{"compound": "TlAgPbF6", "space_group": "#102", "method": "HSE06", "calculated minimum direct energy gap [eV]": 3.49, "calculated electronic band gap E_g with SOC included [eV]": 3.33, "calculated direct band gap with SOC [eV]": 3.33}
{"compound": "Sr(OH)2·H2O", "space_group": "#26", "method": "HSE06", "calculated minimum direct energy gap [eV]": 6.36, "calculated electronic band gap E_g with SOC included [eV]": 6.32}
{"compound": "KCoP3O9", "space_group": "#188", "method": "HSE06", "calculated minimum direct energy gap [eV]": 5.06}
{"compound": "Ba2YHO3", "space_group": "#129", "method": "HSE06", "calculated minimum direct energy gap [eV]": 4.63, "calculated electronic band gap E_g with SOC included [eV]": 4.58}
{"compound": "TlYZnSe3", "space_group": "Cmcm", "method": "HSE06", "calculated minimum direct energy gap [eV]": 2.76, "calculated electronic band gap E_g with SOC included [eV]": 2.54, "calculated direct band gap with SOC [eV]": 2.64}
{"compound": "BaSiS3", "space_group": "#15", "method": "HSE06", "calculated minimum direct energy gap [eV]": 3.93, "calculated electronic band gap E_g with SOC included [eV]": 3.83}
{"compound": "NiV2(NH3)2O6", "space_group": "#62", "method": "HSE06", "calculated minimum direct energy gap [eV]": 3.04}
{"compound": "La2ZnPtO6", "space_group": "#12", "method": "HSE06", "calculated minimum direct energy gap [eV]": 3.36, "calculated electronic band gap E_g with SOC included [eV]": 3.40, "calculated direct band gap with SOC [eV]": 3.40}